Simulation summary

Calculations on a (010) slab of GaTi4SbO12 (P21212, orthorhombic) with r2SCAN yield a surface energy of 1.32 J/m2.
Calculations on the (11-22) surface of CoPd3As2 (P-62m) (no spin) with r2SCAN yield a surface energy of 1.00 J/m2.